| crystal | symmetry | system | experimental value | theory | remark | surface energy [J/m^2] |
|---|---|---|---|---|---|---|
| intermetallic TaCo2Al | P4/mmm, no. 123 | (110)-oriented surface, slab thickness = 7.9 Å | - | r²SCAN | doubtful: it includes the strain energy of another functional's geometry | 2.6 |
| GaAl4PSb4 | R3m, no. 160 | (11-20)-oriented surface, slab thickness = 6.4 Å | - | MACE-MPA-0+D3(BJ) (machine-learned potential) | - | 0.7 |
| zirconium monogermanide | Pnma, no. 62 | (010)-oriented surface, slab thickness = 5.9 Å | - | GGA-PBE | - | 1.5 |
| Sc2InAlN4 (scandium indium aluminum nitride) | C2/m, no. 12 | (010)-oriented surface, slab thickness = 7.9 Å | - | PET-MAD-S 1.6 (machine-learned potential) | - | 2.5 |
| tetragonal BaNi2As2 | I4/mmm | (100) surface, 4.2 Å film | - | PET-OMat-S (machine-learned potential) | - | 0.5 |
| RuCoSi2 (ruthenium cobalt silicide) | P4/mmm, no. 123 | (110)-oriented surface, slab thickness = 4.1 Å | - | RPBE | doubtful: it includes the strain energy of another functional's geometry | 1.3 |
| zinc-blende GaBi | F-43m | (110) surface, 9.0 Å film | - | MACE-MPA-0 (machine-learned potential) | - | 0.3 |
| indium antimonide | - | (110)-oriented surface, slab thickness = 13.9 Å | - | revTPSS | doubtful: it includes the strain energy of another functional's geometry | 0.4 |
| rock-salt HfC | Fm-3m | (001) surface, 7.0 Å film | HfC (phase not stated): mean surface energy = 2.13 J/m² (1723 K, multiphase equilibrium) | RPBE | doubtful: it includes the strain energy of another functional's geometry | 1.7 |
| In2PSb | P3m1, no. 156 | (11-20)-oriented surface, slab thickness = 4.4 Å | - | r2SCAN+rVV10 | doubtful: it includes the strain energy of another functional's geometry | 0.5 |
| intermetallic FeCoNi | Imm2, no. 44 | (100)-oriented surface, slab thickness = 3.7 Å | - | PET-OMat-S (machine-learned potential) | - | 2.4 |
| In2Ga3P5 (indium gallium phosphide) | Cm, no. 8 | (010)-oriented surface, slab thickness = 8.0 Å | - | GGA-PBE | - | 0.6 |
| rutile vanadium dioxide | P42/mnm, no. 136 | (100)-oriented surface, slab thickness = 4.6 Å | - | GGA-PBE | - | 0.6 |
| cubic titanium carbide | - | (110)-oriented surface, slab thickness = 6.1 Å | TiC (Fm-3m): mean surface energy = 1.19 J/m² (polycrystal) | GGA-PBE | - | 3.5 |
| GaAl3N4 (gallium aluminum nitride) | Pmn21, no. 31 | (100)-oriented surface, slab thickness = 4.7 Å | - | GGA-PBEsol | - | 2.4 |
| dinickel boride | I4/mcm, no. 140 | (101)-oriented surface, slab thickness = 8.1 Å | - | GGA-PBE | - | 2.2 |
| MoPt2-type VPt2 | - | (010)-oriented surface, slab thickness = 9.6 Å | - | PET-OMat-S (machine-learned potential) | - | 2.5 |
| beta-LiPb | Pm-3m | (110) surface, 9.9 Å film | - | GGA-PBE | doubtful: it includes the strain energy of another functional's geometry | 0.4 |
| β-antimony tetroxide | C2/c, no. 15 | (001)-oriented surface, slab thickness = 6.5 Å | - | PBE+rVV10L | doubtful: it includes the strain energy of another functional's geometry | 1.3 |
| CsCl-type ruthenium aluminide | - | (110)-oriented surface, slab thickness = 8.4 Å | - | LDA | doubtful: it includes the strain energy of another functional's geometry | 2.6 |
| TiCoSi (titanium cobalt silicide) | Pnma, no. 62 | (100)-oriented surface, slab thickness = 12.2 Å | - | GGA-PBE | - | 2.7 |
| WGeSi | I4mm, no. 107 | (110)-oriented surface, slab thickness = 11.6 Å | - | r²SCAN | doubtful: it includes the strain energy of another functional's geometry | 2.1 |
| HfCuGe (hafnium copper germanide) | I4/mmm, no. 139 | (001)-oriented surface, slab thickness = 20.0 Å | - | LDA | doubtful: it includes the strain energy of another functional's geometry | 2.0 |
| Cd3ZnTe4 (cadmium zinc telluride) | Cm, no. 8 | (010)-oriented surface, slab thickness = 11.3 Å | - | GGA-PBEsol | - | 0.2 |
| Sc2Ni2SnTe (scandium nickel tin telluride) | R3m, no. 160 | (11-20)-oriented surface, slab thickness = 6.4 Å | - | LDA | doubtful: it includes the strain energy of another functional's geometry | 1.6 |
| PdNi | R-3m | (11-20) surface, 8.1 Å film | - | GGA-PBEsol | doubtful: it includes the strain energy of another functional's geometry | 2.3 |
| rhombohedral aluminum carbide | R-3m, no. 166 | (11-20)-oriented surface, slab thickness = 8.4 Å | - | GGA-PBEsol | doubtful: it includes the strain energy of another functional's geometry | 2.0 |
| rock-salt yttrium bismuthide | Fm-3m, no. 225 | (001)-oriented surface, slab thickness = 15.8 Å | - | RPBE | doubtful: it includes the strain energy of another functional's geometry | 0.4 |
| intermetallic FeCoNi2 | Pmm2, no. 25 | (110)-oriented surface, slab thickness = 8.1 Å | - | GGA-PBE | - | 2.0 |
| In2NAs | P3m1 | (11-20) surface, 5.9 Å film | - | GGA-PBE | - | 0.4 |
| intermetallic Mn2IrPt | C2/m, no. 12 | (001)-oriented surface, slab thickness = 4.3 Å | - | GGA-PBEsol | not the ground state | 2.2 |
| intermetallic Fe2CoPd | Cmcm, no. 63 | (001)-oriented surface, slab thickness = 6.1 Å | - | EAM (force field) | - | 1.6 |